compound; symmetry; functional; result
monoclinic KNd2NbO6; C2/m; r²SCAN; "principal component of the electric field gradient at the potassium site 2.27 ×10²¹ V/m²; (V_xx − V_yy)/V_zz at the K site 0.59; magnitude of e²qQ/h at the K site 3.30 MHz; highest nuclear quadrupole resonance frequency of potassium 1.74 MHz; principal component of the electric field gradient at the niobium site 8.94 ×10²¹ V/m²; (V_xx − V_yy)/V_zz at the Nb site 0.05"
tetragonal Mg4Rh3Pt; I4/mmm; r²SCAN; "plasma frequency ω_p 6.24 eV; root-mean-square Fermi velocity 7.53 ×10⁵ m/s; ρλ 9.88 ×10⁻¹⁶ Ω m²; minimum plasma frequency 6.11 eV; largest principal value of ω_p 6.31 eV; electrical resistivity times electron mean free path (ρ·λ) for transport along the best axis 9.58 ×10⁻¹⁶ Ω m²"
monoclinic Rb4AuICl2; P2/m; r2SCAN+rVV10; ΔE_f -1.59 eV per atom
rhombohedral La2Ni15Cu2; R-3m; r²SCAN; lanthanum site moment -0.10 μB
orthorhombic CaY2F8; Fmm2; r²SCAN; volume 14.6 Å3/atom
monoclinic Na3TlPu2Se6; C2/m; r2SCAN+rVV10; "conduction-band effective mass along a 4.9 m₀; conduction-band effective mass along b 13 m₀"
orthorhombic CaPtAl4; Pmma; r²SCAN; "shortest Pt–Al distance 2.39 angstrom; shortest Ca–Pt distance 2.92 angstrom"
Gd3InN; Pm-3m; r²SCAN; "imaginary dielectric function ε_2 (interband only) at 3 eV 11; imaginary dielectric function ε_2 (interband only) at 5 eV 7.4"
tetragonal Cs4U(SCN)8; P4/n; r2SCAN+rVV10; net magnetic moment μ 0.07 μ_B/atom
rhombohedral LaAgAl2; R-3m; r²SCAN; B_0 78 GPa
monoclinic RbTi2Br6; C2/m; r2SCAN+U+rVV10; "shortest Ti–Br distance 2.61 angstrom; shortest Rb–Br distance 3.35 angstrom"
orthorhombic TiVO4; Cmmm; r2SCAN+U; "Ti 3d orbital occupancy per atom 1.8; Ti 3d-band center vs. VBM (occupied states) -4.55 eV; V 3d orbital occupancy per atom 2.9; V 3d-band center vs. VBM (occupied states) -3.42 eV; O 2p orbital occupancy per atom 4.9; O 2p-band center vs. VBM (occupied states) -3.71 eV"
orthorhombic SrMg14FeO16; Pmmm; r2SCAN+U; "band gap pressure coefficient 35.8 meV/GPa; calculated band-gap deformation potential dE_g/d ln V -5.55 eV; d ln M/d ln V 0.03; hydrostatic bulk modulus 155 GPa"
tetragonal Nb2PtSn; P4/mmm; r²SCAN; "L* 79; CIELAB a* (+ red, − green) -1; CIELAB b* 11; chroma C* 11"
hexagonal MgIrGe; P-62m; r²SCAN; "Ir 5d orbital occupancy per atom 8.3; E_F-referenced center of mass of the occupied Ir 5d partial DOS -3.06 eV; Ge 4s orbital occupancy per atom 1.5; E_F-referenced center of mass of the occupied Ge 4s partial DOS -9.78 eV; Ge 4p orbital occupancy per atom 3.4; E_F-referenced center of mass of the occupied Ge 4p partial DOS -4.10 eV"
tetragonal praseodymium oxyiodide; P4/nmm; r2SCAN+rVV10; "shear modulus G 23.7 GPa; elastic modulus 57.7 GPa; Poisson's ratio 0.22; crystal density 6.07 g/cm³; hydrostatic bulk modulus 25.1 GPa; universal anisotropy factor A_U 2.8"